When trigonal NiS2O6F2 (P-3) is calculated with r2SCAN+U+rVV10, the elastic constant (C11) is 72.2 GPa, the elastic constant (C12) is 3.5 GPa, the elastic constant (C13) is 14.8 GPa, the elastic constant (C33) is 32.3 GPa, the elastic constant (C44) is 19.1 GPa and the elastic constant (C14) is -7.7 GPa.
When hexagonal HfTaCAs (P6_3mc) is calculated with r²SCAN, the reflectance (450 nm) is 39 %, the reflectance (550 nm) is 48 %, the reflectance (633 nm) is 54 % and the reflectance (650 nm) is 54 %.
We ran r2SCAN+U on monoclinic LiFeW2O8 (C2/c) and found that its sizes of spin moments (with spin-orbit coupling, Fe) is 4.00 μB.
We ran r²SCAN on tetragonal CuGaSnS4 (I-4) and found that its mean Bader basin volume (Cu) is 14.1 Å³, its mean Bader basin volume (Ga) is 12.5 Å³, its mean Bader basin volume (Sn) is 18.5 Å³ and its mean Bader basin volume (S) is 27.2 Å³.
When NH4CdPO4·H2O (Pnma) is calculated with r2SCAN+rVV10, the gap slope with pressure is 72.2 meV/GPa, the calculated gap slope with log volume is -3.58 eV, the calculated least direct gap slope with log volume is -3.71 eV and the hydrostatic bulk modulus is 49.6 GPa.
When trigonal Ta10Ge7 (P-31m) is calculated with r²SCAN, the plasma frequency is 2.92 eV, the rms Fermi velocity is 3.41 ×10⁵ m/s, the resistivity times mean free path is 21.1 ×10⁻¹⁶ Ω m², the lowest plasma frequency is 2.90 eV, the highest plasma frequency is 2.96 eV and the resistivity times mean free path along best axis is 20.5 ×10⁻¹⁶ Ω m².
We ran r²SCAN on tetragonal SrCa3 (P4/mmm) and found that its field gradient Vzz (Sr) is -1.20 ×10²¹ V/m², its field gradient's asymmetry (Sr) is 0.00, its quadrupole coupling size (Sr) is 8.84 MHz and its highest NQR line (Sr) is 1.47 MHz.
We ran HSE on KHgSbBr6 (P312) and found that its calculated band gap is 2.79 eV.
We ran r²SCAN on antiperovskite Sc3SnC and found that its interband ε2 (3 eV) is 14 and its interband ε2 (5 eV) is 8.0.
When orthorhombic Sm3Ru (Pnma) is calculated with r²SCAN, the mean Bader basin volume (Sm) is 26.4 Å³ and the mean Bader basin volume (Ru) is 33.5 Å³.
We ran r²SCAN on tetragonal Ba2Pt4CuIn3 (P-4m2) and found that its interband ε2 (0.5 eV) is 70, its interband ε2 (0.75 eV) is 37, its interband ε2 (1 eV) is 35, its interband ε2 (1.25 eV) is 21, its interband ε2 (1.5 eV) is 18 and its interband ε2 (2 eV) is 12.
When orthorhombic Ca2RhZn (Amm2) is calculated with r²SCAN, the electrons per atom (filled shells, Rh 4d) is 9.0, the band centre from the Fermi level (filled shells, Rh 4d) is -1.77 eV, the electrons per atom (filled shells, Zn 3d) is 10 and the band centre from the Fermi level (filled shells, Zn 3d) is -7.32 eV.
When triclinic Au5GaSn4 (P1) is calculated with r²SCAN, the field gradient Vzz (Ga) is 4.26 ×10²¹ V/m², the field gradient's asymmetry (Ga) is 0.17, the quadrupole coupling size (Ga) is 17.6 MHz and the highest NQR line (Ga) is 8.84 MHz.
When orthorhombic Zr6C4P (Cmcm) is calculated with r²SCAN, the interband ε2 (3 eV) is 13 and the interband ε2 (5 eV) is 9.4.
We ran r2SCAN shifted to the HSE06 gap + SOC on rhombohedral CsLi2LaI6 (R-3) and found that its onset of direct absorption at 1 per μm is 4.43 eV, its calculated onset above band gap is 0.49 eV, its onset of direct absorption at 10 per μm is 4.78 eV, its direct absorption at 589 nm is 0.00 per μm and its efficiency of an ideal solar cell 0.5 μm thick by direct absorption is 0.0 %.
When orthorhombic Ba3Zn2Ga9 (Immm) is calculated with r²SCAN, the permittivity at 633 nm (ε1) is -6.9 and the permittivity at 633 nm (ε2) is 25.
We ran r²SCAN on orthorhombic Ca3Pd2Sb3 (Cmcm) and found that its volume is 24.5 Å³ per atom.
We ran r²SCAN on orthorhombic YPtAu2 (Cmcm) and found that its interband ε2 (3 eV) is 11 and its interband ε2 (5 eV) is 7.3.
When Zr3TiSb2P2 (P3m1) is calculated with r²SCAN, the nearest neighbours (Ti–P) is 2.49 Å, the nearest neighbours (Zr–P) is 2.59 Å, the nearest neighbours (Ti–Sb) is 2.84 Å and the nearest neighbours (Zr–Sb) is 2.95 Å.
We ran r²SCAN on orthorhombic BaPd5Ge3 (Cmcm) and found that its nearest neighbours (Pd–Ge) is 2.42 Å and its nearest neighbours (Ba–Ge) is 3.46 Å.
We ran r2SCAN+U on RbK4Np3O12 (I4/mmm) and found that its field gradient Vzz (Rb) is 0.61 ×10²¹ V/m², its field gradient's asymmetry (Rb) is 0.00, its quadrupole coupling size (Rb) is 1.96 MHz, its highest NQR line (Rb) is 0.981 MHz, its field gradient Vzz (K) is 1.47 ×10²¹ V/m² and its field gradient's asymmetry (K) is 0.03.
When orthorhombic Y6InAl2 (Immm) is calculated with r²SCAN, the nearest neighbours (Al–Al) is 2.58 Å, the nearest neighbours (Y–Al) is 2.95 Å and the nearest neighbours (Y–In) is 3.24 Å.
We ran r²SCAN on hexagonal Ti6RhBi2 (P-62m) and found that its nearest neighbours (Ti–Rh) is 2.52 Å and its nearest neighbours (Ti–Bi) is 2.90 Å.
When monoclinic TlAgZn2Cl6 (C2/c) is calculated with r2SCAN+rVV10, the mean Bader charge (Tl) is 0.77 e, the mean Bader charge (Ag) is 0.63 e, the mean Bader charge (Zn) is 1.18 e and the mean Bader charge (Cl) is -0.63 e.